Calculated properties

| Crystal | System | Functional | Remark | Dopant or impurity segregation energy, bulk Mo substitutional site as zero (negative if trapped) [eV] |
|---|---|---|---|---|
| Pd at the Σ17 (530)[001] symmetric tilt grain boundary in bcc Mo | substituting on the most open Mo site, one solute atom per 0.87 nm² | r2SCAN | this method missed its lab check | -0.80 |